compound  symmetry  system  functional  result
Sn₂TaHf₃  No. 164  -  PET-OMAD-S (machine-learned potential)  shear modulus (VRH average) 37.77 GPa; E_VRH 103.2 GPa; C11 205.9 GPa; C12 115.3 GPa; C13 66.78 GPa; C33 249.6 GPa
Al₃LaMg₄  No. 123  -3% biaxial strain in (100), no Poisson relaxation  DFT (PBEsol)  density of states within about 0.2 eV of the Fermi energy 0.362 states/eV per atom; strain energy 16.08 meV/atom; average of the two in-plane principal stresses (tension taken as positive) -3.920 GPa
MoTe2  -  sheet  DFT (r2SCAN)  work function φ 4.7 eV
Y₂CsH₇  No. 65  -  hybrid DFT (HSE06)  crystal density 3.126 g/cc; average nearest-neighbor distance 2.260 angstrom; lattice parameter a 6.778 angstrom; unit cell dimension b 11.48 angstrom; length of lattice vector c 4.339 angstrom; average distance from the H site to its first coordination shell 2.344 angstrom